Computed values

| Formula | Space group | Case | Theory | Remark | (V_alloy − V_host) per Cd atom [Å3] |
|---|---|---|---|---|---|
| GaAs | F-43m | ordered alloy with Cd substituting for 1 of 8 Ga atoms, charge-neutral Ga7CdAs8 cell with F-43m symmetry | r²SCAN | good to about 1 Å³ | 9.4 |